C₃₆H₂₄Cl₄N₂O₈ in P1̄, no. 2 was studied in r2SCAN+rVV10, where its electrons per atom (filled shells, C 2p) equals 2.6, its band centre from the valence band top (filled shells, C 2p) equals -5.22 eV, its electrons per atom (filled shells, H 1s) equals 0.7, its band centre from the valence band top (filled shells, H 1s) equals -6.41 eV, its electrons per atom (filled shells, O 2p) equals 4.7 and its band centre from the valence band top (filled shells, O 2p) equals -3.48 eV.

Tl2ZrW3O12 in R-3m was studied in r2SCAN shifted to the HSE06 gap, where its refractive index at long wavelengths equals 2.25, its electronic permittivity equals 5.05, its refractive index at 589 nm equals 2.35, its birefringence at long wavelengths equals 0.044, its birefringence at 589 nm equals 0.045 and its Abbe number equals 17.

Within r²SCAN, Ca₅TiN₄F₂ in Amm2, no. 38 is found to have a nearest neighbours (Ti–N) of 1.94 Å, a nearest neighbours (Ca–N) of 2.23 Å and a nearest neighbours (Ca–F) of 2.33 Å.

Sc₄CO₃ in Pm3̄m, no. 221 was studied in r²SCAN, where its computed band gap equals 0.0 eV.

Within r²SCAN, La3Os in Pnma is found to have a formation energy of -0.2 eV per atom.

Sr₂CaS₃ (strontium calcium sulfide) in P3̄m1, no. 164 was studied in r2SCAN+rVV10, where its quadrupole coupling size (Ca) equals 0.497 MHz and its highest NQR line (Ca) equals 0.106 MHz.

Ba₂AmTaO₆ (barium americium tantalum oxide) in C2/m, no. 12 was studied in r²SCAN, where its magnetisation equals 0.45 T.

Sc₄GeC₂S in P6̄m2, no. 187 was studied in r²SCAN, where its plasma frequency equals 3.47 eV, its rms Fermi velocity equals 9.34 ×10⁵ m/s, its resistivity times mean free path equals 38.7 ×10⁻¹⁶ Ω m², its lowest plasma frequency equals 0.09 eV, its highest plasma frequency equals 4.24 eV and its resistivity times mean free path along best axis equals 25.8 ×10⁻¹⁶ Ω m².